r²SCAN ΔSCF on r²SCAN+rVV10 geometries predicts that a surface Ti atom (bonded to 7 Si, and to O of the adsorbate; 0.1 Å below the adsorbate-free surface's top heavy atom; one of 2 alike) beside reacted SO2 (split into 2 × O (on Si and Ti) and S (on Si and Ti)) on bare C54-TiSi2(001) (coverage 0.64 per nm²) (remark: its lab check passed, but had no case like this; the thin slab distorts; the surface is metastable, as it has a lower form; other products may be lower) has a Ti 2p3/2 binding energy shift relative to the substrate peak of 0.49 eV, an initial-state contribution to the Ti 2p3/2 core-level shift relative to the substrate peak of 0.82 eV and a final-state contribution to the Ti 2p3/2 core-level shift relative to the substrate peak of -0.33 eV.
r²SCAN ΔSCF on r²SCAN+rVV10 geometries predicts that a surface Ti atom (bonded to 4 O, and to 2 F of the adsorbate; 1.7 Å below the adsorbate-free surface's top heavy atom) beside reacted NF3 (split into NO (with O from the slab, with no bond to the surface) and 3 × F (on Ti)) on OH-terminated anatase TiO$_2$(001) (4.7 terminal OH nm⁻²) (adsorbed at a surface density of 0.78 × 10¹⁴ per cm²) (remark: its lab check passed, but had no case like this; the real surface's full reconstruction is left out; other products may be lower; less sure, as electrons probably drifted into a level that the hole pulls down; less sure for a transition metal in a compound) has a Ti 2p3/2 binding energy shift relative to the substrate peak of 0.48 eV and a final-state contribution to the Ti 2p3/2 core-level shift relative to the substrate peak of 0.24 eV.